DFT results

Task: estimate the r²SCAN result for YAsS (P4/nmm).
Answer: net spin moment 0.00 μB per atom

Task: estimate the r²SCAN result for Ca3Pt2Zn2P4 (P-3m1).
Answer: net spin moment 0.00 μB per atom